{"formula": "Pd5Cu4Al", "sg": "P4/mmm", "xc": "r2SCAN meta-GGA", "per-atom electron population of the occupied Pd(4d) states": 9.5, "DOS-weighted average of E − EF over occupied Pd 4d states [eV]": -2.97, "per-atom electron population of the occupied Cu(3d) states": 9.8, "DOS-weighted average of E − EF over occupied Cu 3d states [eV]": -2.08, "per-atom electron population of the occupied Al(3p) states": 2.2, "DOS-weighted average of E − EF over occupied Al 3p states [eV]": -4.32}
{"formula": "LaNiAgGa₂", "sg": "P4/nmm, tetragonal", "xc": "r2SCAN meta-GGA", "per-atom electron population of the occupied La(5d) states": 2.2, "DOS-weighted average of E − EF over occupied La 5d states [eV]": -2.33, "per-atom electron population of the occupied La(4f) states": 0.2, "DOS-weighted average of E − EF over occupied La 4f states [eV]": -1.57, "per-atom electron population of the occupied Ni(3d) states": 8.8, "DOS-weighted average of E − EF over occupied Ni 3d states [eV]": -1.80}
{"formula": "La₃AlO₆", "sg": "Cmc2₁, orthorhombic", "xc": "r2SCAN meta-GGA", "per-atom electron population of the occupied La(5d) states": 1.1, "barycentre of the filled part of the La 5d band referenced to the valence band edge Ev [eV]": -1.84, "per-atom electron population of the occupied La(4f) states": 0.2, "barycentre of the filled part of the La 4f band referenced to the valence band edge Ev [eV]": -0.95, "per-atom electron population of the occupied Al(3p) states": 0.7, "barycentre of the filled part of the Al 3p band referenced to the valence band edge Ev [eV]": -2.44}
{"formula": "Fr3CuCl5", "sg": "I4/mcm", "xc": "r²SCAN+rVV10", "per-atom electron population of the occupied Cu(3d) states": 9.3, "barycentre of the filled part of the Cu 3d band referenced to the valence band edge Ev [eV]": -2.11, "per-atom electron population of the occupied Cl(3p) states": 5.7, "barycentre of the filled part of the Cl 3p band referenced to the valence band edge Ev [eV]": -1.55}
{"formula": "TiNiPt3", "sg": "C2/m", "xc": "r2SCAN meta-GGA", "per-atom electron population of the occupied Ti(3d) states": 2.8, "DOS-weighted average of E − EF over occupied Ti 3d states [eV]": -2.85, "per-atom electron population of the occupied Ni(3d) states": 8.8, "DOS-weighted average of E − EF over occupied Ni 3d states [eV]": -1.92, "per-atom electron population of the occupied Pt(5d) states": 8.9, "DOS-weighted average of E − EF over occupied Pt 5d states [eV]": -3.81}
{"formula": "Ba₆Pt₃Sb", "sg": "P2₁/m, monoclinic", "xc": "r2SCAN meta-GGA", "per-atom electron population of the occupied Sb(5p) states": 4.8, "DOS-weighted average of E − EF over occupied Sb 5p states [eV]": -1.62}
{"formula": "Sc₅AgGa₄", "sg": "P4/mmm, tetragonal", "xc": "r2SCAN meta-GGA", "per-atom electron population of the occupied Ga(4p) states": 2.4, "DOS-weighted average of E − EF over occupied Ga 4p states [eV]": -2.70}
{"formula": "W₂CoRh₅", "sg": "Amm2, orthorhombic", "xc": "r2SCAN meta-GGA", "per-atom electron population of the occupied W(5d) states": 4.8, "DOS-weighted average of E − EF over occupied W 5d states [eV]": -3.55, "per-atom electron population of the occupied Co(3d) states": 7.7, "DOS-weighted average of E − EF over occupied Co 3d states [eV]": -2.54, "per-atom electron population of the occupied Rh(4d) states": 8.2, "DOS-weighted average of E − EF over occupied Rh 4d states [eV]": -3.46}